At the DFT-PBE level, a (010) slab of monoclinic ordered Mg₀.₂₅Cd₀.₇₅S₀.₅Se₀.₅ in #8 (10.5 Å film) shows an ionization potential (IP) of 5.9 eV.
At the PBE+D3(BJ) level, a sheet of 1T-HfSe2 in P-3m1 (4 layers) shows an ionization potential (IP) of 5.4 eV.
According to PW91, Cd incorporated on the Ga sublattice (Cd_Ga) in a sheet of GaS (1 in 18) (remark: doubtful) has an ionization potential (IP) of 5.9 eV.
According to DFT (LDA), a 2D sheet of hexagonal BN in #187 (2 layers) (remark: doubtful) has an ionization potential (IP) of 6.2 eV.
According to DFT-r2SCAN, a thin (111)-oriented layer of Ag₂O (about 11 Å thick) has an ionization potential (IP) of 5.1 eV.
According to optB86b-vdW, a 2D sheet of rhombohedral ordered InTe₀.₅Se₀.₅ in #160 (3 layers) (remark: doubtful) has an ionization potential (IP) of 5.0 eV.
At the DFT (LDA) level, a sheet of SbAs3N4 (remark: doubtful: it relaxed to a cell whose proportions differ from the given one's by over 8%) shows an ionization potential (IP) of 5.0 eV.
According to WC, a sheet of ZrSn2Se6 has an ionization potential (IP) of 5.9 eV.
At the r²SCAN+rVV10 level, a sheet of La2GeBr2 in R-3m (1 layer) shows an ionization potential (IP) of 4.9 eV.
According to DFT (LDA), a 2D sheet of trigonal PtS₂ in #164 (1 layer) has an ionization potential (IP) of 6.3 eV.
At the DFT-r2SCAN level, a (10-10) slab of 2H-Si₀.₅Ge₀.₅ (16.9 Å film, hydrogen-capped) shows an ionization potential (IP) of 4.4 eV.
At the optB88-vdW level, a 2D sheet of monoclinic AlSe in #12 (2 layers) shows an ionization potential (IP) of 5.1 eV.